| Compound | System | Functional | Remark | TS energy vs. gas-phase reactant [eV] |
|---|---|---|---|---|
| the reaction MoO2(acac)2* → MoO2(CH3C(O)CC(CH3)O)(acac)* + H* on Mo(110) precovered with 9.1 NH per nm² | 1.75 nm² cell, acac: acetylacetonate | RPBE//rev-vdW-DF2 | the layer has a lower arrangement that the search missed; the layer rearranges into a higher form than its reference, and a lower one may exist; any barrier to entering the layer is left out | 0.13 |
| CH₃CH₂OH* → CH₃CH₂O* + H* on Ru(0001) already carrying 9.8 × 10¹⁴ O adatoms/cm² | periodic surface cell of 1.02 square nanometres | optB88-vdW//rev-vdW-DF2 | the same calculation in rev-vdW-DF2 missed its lab check on clean surfaces' barriers; any barrier to entering the layer is left out | 0.03 |